hexagonal B4N3As (space group P-6m2, #187) by PBE+D3(BJ) => density 2.911 g/cm³, nearest-neighbor distance averaged over all atoms 1.621 angstrom, unit cell dimension a 2.807 angstrom, lattice constant c 13.39 angstrom, As-site bond length averaged over the 3 nearest neighbours 1.621 angstrom
trigonal ordered In0.5Ga0.5Sb (space group P3m1, #156) by PBEsol => density 5.619 g/cm³, nearest-neighbor distance averaged over all atoms 2.714 angstrom, unit cell dimension a 4.461 angstrom, lattice constant c 14.68 angstrom, Sb-site bond length averaged over the 4 nearest neighbours 2.740 angstrom
cubic elemental silicon (Si) (space group Ia-3, #206), -2% isotropic strain within the (001) plane by PBE => density 2.605 g/cm³, nearest-neighbor distance averaged over all atoms 2.340 angstrom, d_min(Si–first shell) 2.340 angstrom, largest Si–ligand distance in the first coordination shell 2.377 angstrom, ε_⊥ (normal to the (001) plane) 0.975 %; vs measured: Si (Si-III (gamma), cubic, Ia-3): density = 2.559 g/cm³ (metastable, after pressure release)
monoclinic PtSnTe4 (space group P2/m, #10) by rev-vdW-DF2 => density 8.189 g/cm³, nearest-neighbor distance averaged over all atoms 2.791 angstrom, unit cell dimension a 5.468 angstrom, unit-cell parameter b 4.170 angstrom, lattice constant c 7.331 angstrom, conventional unit cell angle β 90.77 °
tetragonal CoIrSi4 (space group P4/mmm, #123) by PBEsol => density 7.303 g/cm³, nearest-neighbor distance averaged over all atoms 2.330 angstrom, unit cell dimension a 3.802 angstrom, lattice constant c 5.717 angstrom, Ir-site bond length averaged over the 8 nearest neighbours 2.457 angstrom
B1 titanium(IV) carbide by PBE => density 4.892 g/cm³, nearest-neighbor distance averaged over all atoms 2.166 angstrom, unit cell dimension a 4.332 angstrom, C-site bond length averaged over the 6 nearest neighbours 2.166 angstrom; vs measured: density = 4.9 g/cm³ (whisker), a = 4.328 Å (B1 (NaCl), MC_x)
monoclinic CdPbS2O6 (space group Pm, #6) by PBEsol => density 5.919 g/cm³, nearest-neighbor distance averaged over all atoms 1.731 angstrom, unit cell dimension a 4.363 angstrom, unit-cell parameter b 5.235 angstrom, lattice constant c 6.210 angstrom, conventional unit cell angle β 108.4 °
rhombohedral InNaF4 (space group R-3m, #166) by PBEsol => density 4.627 g/cm³, nearest-neighbor distance averaged over all atoms 2.174 angstrom, unit cell dimension a 3.818 angstrom, In-site bond length averaged over the 8 nearest neighbours 2.206 angstrom
Ge2ZrTiO6 (space group Pmm2) by PBE => density 4.675 g/cm³, nearest-neighbor distance averaged over all atoms 1.906 angstrom, unit cell dimension a 3.922 angstrom, unit-cell parameter b 5.683 angstrom, lattice constant c 6.062 angstrom, mean radius of the first coordination shell around the germanium site 2.245 angstrom
orthorhombic NbTlS3 (space group Pnma, #62) by r2SCAN => density 5.546 g/cm³, nearest-neighbor distance averaged over all atoms 2.512 angstrom, unit cell dimension a 9.318 angstrom, unit-cell parameter b 3.519 angstrom, lattice constant c 14.37 angstrom, Nb-site bond length averaged over the 6 nearest neighbours 2.488 angstrom
Ta2AlCN2 (space group Pm) by r2SCAN => density 10.61 g/cm³, nearest-neighbor distance averaged over all atoms 2.072 angstrom, unit cell dimension a 5.013 angstrom, unit-cell parameter b 2.875 angstrom, lattice constant c 5.206 angstrom, conventional unit cell angle β 116.6 °
rhombohedral InScO3 (space group R3c, #161) by r2SCAN => density 5.601 g/cm³, nearest-neighbor distance averaged over all atoms 2.084 angstrom, unit cell dimension a 5.425 angstrom, lattice constant c 14.50 angstrom, In-site bond length averaged over the 6 nearest neighbours 2.202 angstrom
tetragonal FeTa2Sc (space group P4/mmm, #123) by LDA => density 11.90 g/cm³, nearest-neighbor distance averaged over all atoms 2.686 angstrom, unit cell dimension a 2.984 angstrom, lattice constant c 7.250 angstrom, Sc-site bond length averaged over the 12 nearest neighbours 2.992 angstrom
trigonal Ge2BiGaTe5 (space group P3m1, #156) by rev-vdW-DF2 => density 6.789 g/cm³, nearest-neighbor distance averaged over all atoms 2.942 angstrom, unit cell dimension a 4.225 angstrom, lattice constant c 16.80 angstrom, Bi-site bond length averaged over the 6 nearest neighbours 3.161 angstrom
orthorhombic InVLu (space group Fmm2, #42) by PBEsol => density 9.155 g/cm³, nearest-neighbor distance averaged over all atoms 2.891 angstrom, unit cell dimension a 4.814 angstrom, unit-cell parameter b 4.831 angstrom, In-site bond length averaged over the 14 nearest neighbours 3.199 angstrom
cubic B4SbN3 (space group P-43m, #215) by PBE => density 4.851 g/cm³, nearest-neighbor distance averaged over all atoms 1.765 angstrom, unit cell dimension a 4.138 angstrom, N-site bond length averaged over the 4 nearest neighbours 1.727 angstrom